Within HSE06+D3, rhombohedral HfOI2 in R3m (at 0.5 GPa) is found to have a change in volume of -2.071 %.
tetragonal Ba2SnGeO6 in P4/mmm (+1.2% biaxial strain parallel to (001)) was studied in PBEsol, where its lattice constant a equals 4.086 Å, its lattice constant c equals 7.949 Å, its density equals 7.031 g/cm³, its mean distance to the nearest neighbour equals 2.141 Å, its shortest distance from Ba to its first shell of neighbours equals 2.789 Å and its longest distance from Ba to its first shell of neighbours equals 2.913 Å.
Within PBEsol, rhombohedral NaLiPb2Cl6 in R3 is found to have a lowest optical phonon at the zone centre (negative if imaginary) of 52.75 cm⁻¹, a mean electronic relative permittivity of 3.819, a long-wavelength refractive index (mean over directions) of 1.954 and a birefringence (extraordinary less ordinary index) of -0.019.
Ta2Co3NiSi4 in C222 was studied in WC (remark: doubtful: the smearing may have much effect on the result), where its largest spin moment on one atom equals 0.001 μB.
Within r2SCAN, orthorhombic Al2B5N4As3 in Imm2 is found to have a density of 3.795 g/cm³, a mean distance to the nearest neighbour of 1.736 Å, a lattice constant a of 2.618 Å, a lattice constant b of 2.926 Å, a lattice constant c of 44.42 Å and a mean distance from the As site to its first shell of neighbours of 2.114 Å.
Within r2SCAN, trigonal BeCd5Te6 in P3m1 (-1.2% biaxial strain parallel to (11-20)) is found to have a strain normal to the (11-20) plane of 1.331 %.
Within PBEsol+DMFT, cubic SrCu3O4 in Pm-3n is found to have a calculated band gap of 2.01 eV.
trigonal NiPtO4 in P-3m1 (-2% axial strain in the [0001] direction) was studied in SCAN0, where its calculated smallest direct gap equals 2.519 eV.
Within HSE06, PtCu2Al3 in P4/mmm (remark: doubtful: it includes the strain energy of another functional's geometry) is found to have an energy of formation of -0.51 eV per atom.
tetragonal Ag3TlGa2Se6 in I-4 was studied in OFR2 (remark: doubtful: the gap is so narrow that the bands may be crossed or inverted), where its calculated band gap equals 0.04 eV.
tetragonal TiCo2 in I41/amd was studied in LDA (remark: doubtful), where its largest spin moment on one atom equals 0.001 μB.
MgAlInGeO6 in R3 was studied in HSE06, where its density equals 5.517 g/cm³, its mean distance to the nearest neighbour equals 1.914 Å, its lattice constant a equals 5.008 Å, its lattice constant c equals 13.92 Å and its mean distance from the Ge site to its 6 nearest neighbours equals 1.904 Å.
Ti3CoPd2Ge3 in Amm2 was studied in r2SCAN, where its energy of formation equals -0.65 eV per atom.
Within PBEsol+SOC, tetragonal Sc2MnAgC in P4/mmm (remark: not the ground state) is found to have a net moment of 0.28 μB per atom.
cubic NaAg2AlF6 in Fm-3m was studied in HSE06, where its calculated band gap equals 4.38 eV.
orthorhombic Hf2TiNi4Ge4 in Immm (-0.8% axial strain in the [010] direction) was studied in r2SCAN, where its density of states within about 0.4 eV of the Fermi level equals 0.403 states/eV per atom, its energy relative to the unstrained cell equals 0.604 meV/atom and its uniaxial stress, positive in tension equals -1.610 GPa.